r2SCAN with semicore states run on amorphous InGaZnO4 generated with a cooling rate of 3 K/ps, O atom (bonded to 2 Ga and 1 Zn at 1.81 to 1.95 Å), melt-quench model no. 1, without defects (remark: such values missed their lab check; a learned potential made the glass) finished: electric quadrupole coupling constant C_Q of the O-17 nucleus = 4.77 MHz
r2SCAN meta-GGA run on a-InGaZnO (In:Ga:Zn = 2:3:1), O atom (bonded to 1 In, 1 Ga and 1 Zn; 3.52 Å from the defect) at an O vacancy holding one H (charge +1; as H on metal; the missing O was bonded to 2 In and 1 Ga; nearest metals Ga at 1.7 Å, In at 2.1 Å, In at 3.3 Å, In at 3.5 Å and Ga at 3.6 Å) (remark: such values missed their lab check; a learned potential made the glass) finished: electric quadrupole coupling constant C_Q of the O-17 nucleus = 5.11 MHz, electric field gradient asymmetry parameter = 0.75